| Compound | System | Theory | Result |
|---|---|---|---|
| gaseous LaCl2(OEt) | - | PBE0-D3(BJ) | electric dipole moment 4.69 D; highest occupied molecular orbital (HOMO) energy -8.09 eV; computed H-L gap 6.11 eV; ZPE 186.8 kJ mol⁻¹; standard-state entropy at 298 K 430 J/(mol K); harmonic IR peak position of the most intense band 1158 1/cm |
| gaseous AsH2(NEtMe) | name: (ethylmethylamino)arsine | ωB97M-V without VV10//ωB97X-D3(BJ) | μ 0.88 D |
| gaseous TaH((CH3)3CNH)(N(CH3)2)3 | - | ωB97X-D3(BJ) | dipole moment μ 1.85 D |
| two-atom system of uncharged Mg and Ga in free space | sign convention: + for a positive Ga end, state: lowest found | scalar-relativistic r²SCAN | dipole at 0.5 Å internuclear separation 1.08 D; dipole at 0.6 Å internuclear separation 1.16 D; dipole at 0.7 Å internuclear separation -1.14 D; dipole at 0.8 Å internuclear separation -0.75 D; dipole at 0.9 Å internuclear separation -0.66 D; dipole at 1 Å internuclear separation -0.71 D |
| two-atom system of uncharged Ar and Ge in free space | sign convention: + for a positive Ge end, state: lowest found | scalar-relativistic r²SCAN | dipole at 1.8 Å internuclear separation -3.82 D; dipole at 2 Å internuclear separation -3.16 D; dipole at 2.2 Å internuclear separation -2.51 D; dipole at 2.4 Å internuclear separation -1.92 D; dipole at 2.6 Å internuclear separation -1.43 D; dipole at 2.8 Å internuclear separation -1.04 D |
| gaseous ZrF4(PMe3) | name: tetrafluoro(trimethylphosphine)zirconium | ωB97M-V without VV10//ωB97X-D3(BJ) | μ 6.19 D |
| gaseous ZnC7H13NO2, the monomer of Zn4(C6H10NO2)4(Me)4 (C6H10NO2 has SMILES O=C([O-])N1CCCCC1) | from the crystal with space group P42/n, 2 formula units per primitive cell | rev-vdW-DF2 | dipole moment μ 2.61 D |
| gaseous CoEt(CO)4 | - | PBE0-D3(BJ) | electric dipole moment 0.37 D; highest occupied molecular orbital (HOMO) energy -7.38 eV; computed H-L gap 6.49 eV; ZPE 262.4 kJ mol⁻¹; standard-state entropy at 298 K 465 J/(mol K); harmonic IR peak position of the most intense band 2121 1/cm |
| gaseous BH2(iBu) | - | PBE0-D3(BJ) | electric dipole moment 0.67 D; highest occupied molecular orbital (HOMO) energy -8.66 eV; computed H-L gap 7.43 eV; ZPE 370.7 kJ mol⁻¹; standard-state entropy at 298 K 342 J/(mol K); harmonic IR peak position of the most intense band 2637 1/cm |
| gaseous Mn(allyl) | name: (allyl)manganese | ωB97M-V without VV10//ωB97X-D3(BJ) | μ 0.52 D |
| gaseous Zr(NMe2)3 | name: tris(dimethylamido)zirconium | ωB97M-V without VV10//ωB97X-D3(BJ) | μ 0.31 D |
| two-atom system of uncharged Be and Si in free space | sign convention: + for a positive Si end, state: lowest found | scalar-relativistic r²SCAN | dipole at 0.05 Å internuclear separation -0.45 D; dipole at 0.07 Å internuclear separation -0.79 D; dipole at 0.1 Å internuclear separation -1.20 D; dipole at 0.125 Å internuclear separation -1.42 D; dipole at 0.15 Å internuclear separation -1.52 D; dipole at 0.2 Å internuclear separation -1.37 D |
| gaseous MoO2ClI | - | ωB97X-D3(BJ) | dipole moment μ 1.51 D |
| gaseous [ZrBr4]2 | - | PBE0-D3(BJ) | electric dipole moment 0.25 D; highest occupied molecular orbital (HOMO) energy -8.44 eV; computed H-L gap 5.08 eV; ZPE 19.7 kJ mol⁻¹; standard-state entropy at 298 K 644 J/(mol K); harmonic IR peak position of the most intense band 267 1/cm |
| gaseous ZrH(NMe2)3 | - | PBE0-D3(BJ) | electric dipole moment 2.25 D; highest occupied molecular orbital (HOMO) energy -6.14 eV; computed H-L gap 5.85 eV; ZPE 655.4 kJ mol⁻¹; standard-state entropy at 298 K 526 J/(mol K); harmonic IR peak position of the most intense band 2975 1/cm |
| gaseous TePhCl | - | PBE0-D3(BJ) | electric dipole moment 3.10 D; highest occupied molecular orbital (HOMO) energy -6.23 eV; computed H-L gap 3.87 eV; ZPE 240.9 kJ mol⁻¹; standard-state entropy at 298 K 383 J/(mol K); harmonic IR peak position of the most intense band 760 1/cm |